First-principles data

- amorphous HfO2 with 6.7 OH per nm², reaction Hf(NO3)4 → Hf(NO3)3* + NO3* at a full inhibitor layer of (dimethylamino)trimethylsilane (bound by SiMe3(NMe2) + H* → SiC3H9* + C2H7N; 2.5 per nm²), less one molecule per cell,, 1.19 nm² cell, gas at 10 Pa: transition-state theory on ωB97M-V//r²SCAN+rVV10 (remark: not checked against measurements; one patch of a glass that a learned potential made; with estimated vibrations) Arrhenius activation energy of the reaction from the adsorbed state (250 °C) 0.53 eV, log10 of the rate constant of the reaction from the adsorbed state in s⁻¹ (250 °C) 8.0, log10 of the reverse rate constant in s⁻¹ (250 °C) 6.9, log10 of the forward rate per site in s⁻¹, ignoring the reverse reaction (250 °C) 4.0
- bare Ru(0001), reaction HfCp2Me2 → C12H15Hf* + H* (by C-H scission; HfCp2Me2 = bis(cyclopentadienyl)dimethylhafnium) at a full inhibitor layer of (dimethylamino)trimethylsilane (bound by SiMe3(NMe2) → SiC5H14N* + ½ H2; 1.9 per nm²), less one molecule per cell,, 1.57 nm² cell, gas at 10 Pa: transition-state theory on r²SCAN+rVV10 (remark: not checked against measurements; an unconfirmed saddle; the inhibitors move aside, over an unknown barrier; with estimated vibrations) Arrhenius activation energy of the reaction from the adsorbed state (250 °C) 0.35 eV, log10 of the prefactor of the reaction from the adsorbed state in s⁻¹ (250 °C) 13.1, log10 of the rate constant of the reaction from the adsorbed state in s⁻¹ (250 °C) 9.8, log10 of the reaction probability per collision (250 °C) 0.0
- OCH3-covered SiO2(101) in the α-cristobalite phase with an areal density of 4.9 OCH3/nm², reaction Mo(CO)6 → Mo(CO)5* + CO, surface cell area 1.63 nm², p = 10 Pa: transition-state theory on HSE06-D3(BJ)//r²SCAN+rVV10 (remark: r2SCAN+rVV10 missed its lab check on sticking probabilities; a lower, reacted state exists) Arrhenius activation energy of the reaction from the adsorbed state (250 °C) 1.42 eV, log10 of the rate constant of the reaction from the adsorbed state in s⁻¹ (250 °C) -0.9, log10 of the reverse rate constant in s⁻¹ (250 °C) 9.3, log10 of the reaction probability per collision (250 °C) -13.7
- clean W(110), reaction Hf(NMe2)4 → C8H23HfN4* + H* (by C-H scission; Hf(NMe2)4 = tetrakis(dimethylamido)hafnium) at a full inhibitor layer of (tert-butyl)(dimethylamino)dimethylsilane (bound by SiMe2(tBu)(NMe2) → SiC8H20N* + ½ H2; 2.0 per nm²), surface cell area 1.48 nm², p = 10 Pa: transition-state theory on optB88-vdW//r²SCAN+rVV10 (remark: not checked against measurements; the inhibitors move aside, over an unknown barrier; with estimated vibrations) Arrhenius activation energy of the reaction from the adsorbed state (250 °C) 2.45 eV, log10 of the rate constant of the reaction from the adsorbed state in s⁻¹ (250 °C) -15.1, log10 of the reaction probability per collision (250 °C) -26.1
- clean Cu(111), reaction [C3H3N2]* + Ru(tmm)(CO)3 → [C3H3N2]Ru(tmm)(CO)2* + CO (Ru(tmm)(CO)3 = tricarbonyl(trimethylenemethane)ruthenium) at a full inhibitor layer of imidazole (bound by imidazole → C3H3N2* + ½ H2; 6.1 per nm²), less one molecule per cell,, surface cell area 1.48 nm², p = 10 Pa: transition-state theory on r²SCAN+rVV10 (remark: not checked against measurements; a higher saddle may lie on the way; a spectator ligand has slipped on or left its metal; an unconfirmed saddle; with estimated vibrations) Arrhenius activation energy of the reaction from the adsorbed state (250 °C) 2.33 eV, log10 of the prefactor of the reaction from the adsorbed state in s⁻¹ (250 °C) 12.6, log10 of the rate constant of the reaction from the adsorbed state in s⁻¹ (250 °C) -9.8, log10 of the reverse rate constant in s⁻¹ (250 °C) 1.7, log10 of the reaction probability per collision (250 °C) -22.8
- pristine (100) surface of TiN, reaction Ru(chd)(CO)3 → Ru(chd)(CO)2* + CO* (Ru(chd)(CO)3 = tricarbonyl(1,3-cyclohexadiene)ruthenium) at a full inhibitor layer of ethanol (bound by EtOH → C2H5O* + ½ H2; 6.7 per nm²), less one molecule per cell,, surface cell area 1.78 nm², p = 10 Pa: transition-state theory on optB88-vdW//r²SCAN+rVV10 (remark: not checked against measurements; an unconfirmed saddle; with estimated vibrations) Arrhenius activation energy of the reaction from the adsorbed state (250 °C) 1.72 eV, log10 of the rate constant of the reaction from the adsorbed state in s⁻¹ (250 °C) -5.2, log10 of the reverse rate constant in s⁻¹ (250 °C) 9.1, log10 of the forward rate per site in s⁻¹, ignoring the reverse reaction (250 °C) -12.0